{"formula": "Si(111)(2×2) + 1.3 F/nm², adsorbed on the bare adatom–rest-atom surface", "case": "removal of one surface atom as SiF(g), 1.53 nm² cell", "xc": "rev-vdW-DF2//r2SCAN+rVV10", "remark": "not checked against measurements; an upper bound", "E_removal (easiest site found, any ligands from the surface) [eV]": 4.38}
{"formula": "germanium (100)-(2×1) whose dimers each hold one OH and one hydrogen, all OH on the same side of the row, after 0.8 OH per nm² are replaced by chlorine", "case": "removal of one surface atom as GeCl(g), 1.28 nm² cell", "xc": "HSE06//r2SCAN+rVV10", "remark": "not checked against measurements; an upper bound", "E_removal (easiest site found, any ligands from the surface) [eV]": 4.80}
{"formula": "4H-SiC(0001), with one H on each top Si atom, after replacing 12.2 H per nm² by Br", "case": "removal of one surface atom as SiBr(g), 0.98 nm² cell", "xc": "HSE06//r2SCAN+rVV10", "remark": "not checked against measurements; a rebuilt layer, which a real surface needn't reach; an upper bound; its electronic state is in doubt; on the hexagonally stacked one of this polytype's two terraces", "E_removal (easiest site found, any ligands from the surface) [eV]": 6.15}